r²SCAN molecular dynamics gives the recoil ejection of MoF from the surface of F/Mo(110) at a coverage of 3.6 atoms/nm² (kick along the outward normal to the group MoF as a whole with ligands that it shared with its neighbours, which has 10 Mo-Mo and 2 F-Mo bonds to the surface and whose Mo lies 1.43 Å below the highest atom, 0.84 nm² cell at 0 K, one trajectory after a recoil of 9.093 eV) a force pulling the MoF back (at 147.11 fs) of 1.17 eV/Å, a force pulling the MoF back (at 194.71 fs) of 0.68 eV/Å and a force pulling the MoF back (at 260.09 fs) of 0.28 eV/Å.